Computed values

| formula | case | theory | remark | core-level Ge 3d5/2 binding energy (from the vacuum level of the adsorbate-free surface, calibrated to one measured line) [eV] | core-level Ge 3d5/2 binding-energy shift (relative to the substrate's own line) [eV] |
|---|---|---|---|---|---|
| bare Si0.5Ge0.5(100), with buckled dimers (p(2×2)) | surface Ge atom (bonded to 2 Si and Ge, and to Zr of the adsorbate; 0.2 Å below the adsorbate-free surface's top heavy atom; one of 2 alike) beside intact adsorbed ZrCl4, coverage 0.82 per nm² | HSE06 ΔSCF on r2SCAN+rVV10 geometries | its lab check passed, but had no case like this; one random arrangement of the alloy; a 3p hole stands in for the 3d one | 33.53 | -0.40 |
| bare Ge(100) p(2×2) surface with tilted dimers | surface Ge atom (bonded to 3 Ge, and to O of the adsorbate; 0.6 Å below the adsorbate-free surface's top heavy atom) beside the adsorbed product of the step AlMe2(OiPr) → AlMe(OiPr)* + Me*, coverage 0.78 per nm² | PBEsol ΔSCF on r2SCAN+rVV10 geometries | its lab check passed, but had no case like this; a 3p hole stands in for the 3d one; the product may have lower forms | 34.29 | 0.47 |